Task: estimate the HSE03 result for the (100) surface of gadolinium manganese silicide (GdMn2Si2) in I4/mmm (3.9 Å film).
Answer: calculated band gap 0.00 eV

Task: estimate the mBEEF result for the (100) surface of Zr2AgAl in I4/mmm (8.6 Å film).
Answer: calculated band gap 0.00 eV

Q: What does LDA give for Cu4SiGeS6 in P1?
A: The calculated band gap is 0.76 eV.

Q: What does HSEsol give for the (11-20) surface of Ba-Pd-Ag compound BaPdAg2 in R-3m (9.3 Å film)?
A: The calculated band gap is 0.00 eV.

Task: estimate the HSE06 result for Cd2Zn5HgS2Te6 in Amm2.
Answer: calculated band gap 1.52 eV

Q: What does evGW0@r²SCAN give for a sheet of In2TeSe in P63mc (1 layer)?
A: The calculated band gap is 2.73 eV.

Task: estimate the r²SCAN result for the (101) surface of Ag-Al compound Ag4Al in I4/m (10.2 Å film).
Answer: calculated band gap 0.00 eV

Q: What does DD-r²SCANH give for LuAlH5F in I4mm?
A: The calculated band gap is 5.24 eV.

Q: What does r²SCAN give for the (100) surface of magnesium silver titanium selenide (MgAg2TiSe4) in I-4 (8.9 Å film)?
A: The calculated band gap is 1.36 eV.

Task: estimate the HSE06 result for an ordered Cd0.2Hg0.4Zn0.4Se(010) slab in Imm2 (4.2 Å film).
Answer: calculated band gap 2.20 eV

Q: What does HSEsol give for the (100) surface of SrPd2Sb2 in P4/nmm (13.9 Å film)?
A: The calculated band gap is 0.00 eV.
Measurements on bulk SrPd2Sb2 (CaBe2Ge2 type, P4/nmm) find a band gap of 0 eV (a metal, no gap).

Task: estimate the HSE06 result for a (101)-oriented slab of Ag-In compound Ag2In (about 8 Å thick ({610} on the underlying cubic axes), with Bi for the outermost In).
Answer: calculated band gap 0.00 eV

Q: What does PBEsol give for magnesium silicide in Pnma?
A: The calculated band gap is 0.00 eV.
In experiments on Mg2Si (cubic), the band gap is 0.78 eV (indirect).

Q: What does r²SCAN give for a (001)-oriented slab of Ti-Ta-W compound TiTa2W8 (about 14 Å thick (on the ordered crystal's own axes), with Nb for the outermost W)?
A: The calculated band gap is 0.00 eV.

Task: estimate the HSE06 result for the (100) surface of Ta-Nb-V compound Ta3NbV in C2/m (6.6 Å film).
Answer: calculated band gap 0.00 eV

Q: What does HSE06 give for Os2SiGe in P21?
A: The calculated band gap is 1.01 eV.

Q: What does r²SCAN+SOC give for the (001) surface of iridium silicide (Ir2Si) in Pnma (11.5 Å film)?
A: The calculated band gap is 0.00 eV.

Task: estimate the mBEEF result for Al2S2Se in I4_1md.
Answer: calculated band gap 3.66 eV

Q: What does PBEsol give for the (100) surface of zirconium nickel copper silicide (ZrNiCuSi2) in I-4m2 (7.4 Å film)?
A: The calculated band gap is 0.00 eV.

Task: estimate the HSE06 result for europium rhodium silicide (EuRhSi3) in I4mm.
Answer: calculated band gap 0.00 eV

Task: estimate the rev-vdW-DF2 result for hafnium tungsten titanium telluride (Hf2WTiTe8) in C2/m.
Answer: calculated band gap 0.00 eV

Q: What does vdW-DF2 give for a (100) film of MnCo4Ni4 (about 11 Å thick (on the ordered crystal's own axes), with Pd for the outermost Ni)?
A: The calculated band gap is 0.00 eV.

Q: What does HSE06 give for a (110)-oriented slab of Hf3SiN (about 10 Å thick (on the ordered crystal's own axes), with Zr for the outermost Hf)?
A: The calculated band gap is 0.00 eV.

Q: What does vdW-DF2 give for Hf5Te4Se4 in C2/m?
A: The calculated band gap is 0.00 eV.